| compound | case | method | remark | result |
|---|---|---|---|---|
| splitting of surface-bound N$_2$H$_4$ into surface-bound NH$_2$NH and one hydrogen adatom on iridium (111) precovered with methylcyclopentadienyl at an areal density of 1.2 nm⁻² | surface cell area 1.61 nm² | optB88-vdW//rev-vdW-DF2 | the same calculation in rev-vdW-DF2 missed its lab check on clean surfaces' barriers | E$_a$ from the adsorbed reactant 0.78 eV; E$_{TS}$ − E(separately adsorbed products) 0.92 eV |
| loss of one H atom from adsorbed C$_2$H$_5$ to the surface, forming C$_2$H$_4$* and H*, on Si-terminated Mo$_3$Si(110) | - | r2SCAN+rVV10//rev-vdW-DF2 | the same calculation in rev-vdW-DF2 missed its lab check | E$_a$ from the adsorbed reactant 1.23 eV |
| conversion of adsorbed Ti(NH$_3$)Br$_3$ to adsorbed Ti(HBr)(NH$_2$)Br$_2$ on the N/Ti-terminated TiN(100) surface | - | rev-vdW-DF2 | this method missed its lab check; further bonds break past the saddle | E$_a$ from the adsorbed reactant 1.84 eV |
| reaction Cu(hfac)2* → Cu(CF3C(O)CC(CF3)O)(hfac)* + H* on Al-terminated θ-CuAl2(001) precovered with 2.7 CH3 per nm² | 1.83 nm² cell, hfac: hexafluoroacetylacetonate | r2SCAN+rVV10//rev-vdW-DF2 | the same calculation in rev-vdW-DF2 missed its lab check on clean surfaces' barriers; the surface itself rearranges; it may split as it lands; the barrier may be too high, as the path starts above the reactants' lowest state | E$_a$ from the adsorbed reactant 3.11 eV |